{"compound": "orthorhombic BaCa3SbTe2Cl", "space_group": "Immm", "method": "DFT-PBEsol", "remark": "doubtful", "electron effective mass m* [m_0]": 0.33}
{"compound": "tetragonal Al3PAs2", "space_group": "I-4m2", "method": "WC", "remark": "doubtful", "electron effective mass m* [m_0]": 0.32}
{"compound": "trigonal TlSbTeO6", "space_group": "P312", "method": "DFT (r2SCAN)", "electron effective mass m* [m_0]": 0.39}
{"compound": "cubic RbLiSeO4", "space_group": "F-43m", "method": "DFT-PBEsol", "electron effective mass m* [m_0]": 0.68}
{"compound": "KSeBiS", "space_group": "Cm", "method": "hybrid DFT (HSE06)", "electron effective mass m* [m_0]": 0.42}
{"compound": "B4NP2As", "space_group": "Cm", "method": "N12", "electron effective mass m* [m_0]": 0.38}
{"compound": "CsYTeSe", "space_group": "R3m", "method": "TASK", "electron effective mass m* [m_0]": 0.60}
{"compound": "rhombohedral ordered Cd0.75Zn0.25Te", "space_group": "R3m", "method": "r2SCAN+SOC", "electron effective mass m* [m_0]": 0.09}
{"compound": "trigonal La2CF2", "space_group": "P-3m1", "method": "PBEsol+SOC", "electron effective mass m* [m_0]": 0.66}
{"compound": "tetragonal SnBiO2Cl", "space_group": "I4mm", "method": "r2SCAN+rVV10", "electron effective mass m* [m_0]": 0.30}
{"compound": "rhombohedral LiSbSe2", "space_group": "R-3m", "method": "MS0", "electron effective mass m* [m_0]": 0.20}
{"compound": "trigonal Cd2MgSeTe2", "space_group": "P3m1", "method": "DFT-PBEsol", "electron effective mass m* [m_0]": 0.08}
{"compound": "Cu2HgSiSe4", "space_group": "I-42m", "method": "HISS+SOC", "electron effective mass m* [m_0]": 0.14}
{"compound": "tetragonal InAsO4", "space_group": "I4_1/amd", "method": "DFT (r2SCAN)", "electron effective mass m* [m_0]": 0.25}
{"compound": "cubic Ba3GeS5", "space_group": "P-43m", "method": "PBEsol+D3", "electron effective mass m* [m_0]": 0.66}
{"compound": "tetragonal Li2BeSiTe4", "space_group": "I-4", "method": "DFT (r2SCAN)", "electron effective mass m* [m_0]": 0.62}
{"compound": "monoclinic Na2LiVS2Se2", "space_group": "P2", "method": "vdW-DF2", "electron effective mass m* [m_0]": 2.34}
{"compound": "tetragonal LiCa2PO", "space_group": "P4/mmm", "method": "DFT (r2SCAN)", "electron effective mass m* [m_0]": 0.26}
{"compound": "tetragonal CdIn2SiP4", "space_group": "I-42m", "method": "DFT (LDA)", "electron effective mass m* [m_0]": 0.11}
{"compound": "monoclinic ScNbO4", "space_group": "C2/m", "method": "DFT (r2SCAN)", "electron effective mass m* [m_0]": 1.03}
{"compound": "Li6Cl2IBr3", "space_group": "P1", "method": "PBEsol+D3", "electron effective mass m* [m_0]": 0.40}
{"compound": "trigonal Mg2VI6", "space_group": "P-31m", "method": "rev-vdW-DF2", "electron effective mass m* [m_0]": 1.46}
{"compound": "trigonal KNaSbH", "space_group": "P3m1", "method": "HISS", "electron effective mass m* [m_0]": 0.28}
{"compound": "monoclinic ordered Rb0.2Cs0.6K0.2F", "space_group": "Cm", "method": "DFT (r2SCAN)", "electron effective mass m* [m_0]": 0.45}
{"compound": "tetragonal Al3NP2", "space_group": "P-4m2", "method": "DFT (LDA)", "electron effective mass m* [m_0]": 0.18}
{"compound": "tetragonal Mg3BeN2O", "space_group": "P4/mmm", "method": "rMGGAC", "electron effective mass m* [m_0]": 0.29}
{"compound": "triclinic AlPS2TeSe", "space_group": "P1", "system": "1 + 1 superlattice", "method": "mTASK", "electron effective mass m* [m_0]": 0.79}
{"compound": "AgAsO2", "space_group": "P21/m", "method": "EV93", "electron effective mass m* [m_0]": 0.54}
{"compound": "monoclinic SnZnS2", "space_group": "C2", "method": "hybrid DFT (HSE06)", "electron effective mass m* [m_0]": 0.42}
{"compound": "rhombohedral SrCO3", "space_group": "R3m", "method": "optB88-vdW", "electron effective mass m* [m_0]": 0.82}
{"compound": "Na2Be2SbAs", "space_group": "P-6m2", "system": "1 + 1 superlattice", "method": "DFT (LDA)", "electron effective mass m* [m_0]": 0.44}
{"compound": "tetragonal ordered Cd0.2Zn0.8O", "space_group": "I-4m2", "method": "DFT (LDA)", "remark": "doubtful: the gap is so narrow that the bands may be inverted", "electron effective mass m* [m_0]": 0.07}